r2SCAN predicts that CaCuS$_{2}$TeY (space group No. 63) has a ΔE(VB1–VB2) of 0.21 eV.
r2SCAN gives AlCsF$_{4}$ (space group No. 189) a ΔE(VB1–VB2) of 0.00 eV.
r2SCAN predicts that FrLa3F10 (space group Fm-3m) has a ΔE(VB1–VB2) of 0.00 eV.
r2SCAN+rVV10 gives GaPSe2S2 (space group C2) a ΔE(VB1–VB2) of 0.59 eV.
r2SCAN predicts that CuSe$_{2}$Y (space group No. 156) has a ΔE(VB1–VB2) of 0.00 eV.
r2SCAN+rVV10 gives C12H17OP (space group P21) a ΔE(VB1–VB2) of 0.00 eV.
r2SCAN+rVV10 predicts that C$_{14}$H$_{9}$F$_{3}$N$_{4}$O (space group No. 2) has a ΔE(VB1–VB2) of 0.16 eV.
r2SCAN+rVV10 predicts that C$_{8}$H$_{18}$N$_{4}$O$_{4}$ (space group No. 14) has a ΔE(VB1–VB2) of 0.00 eV.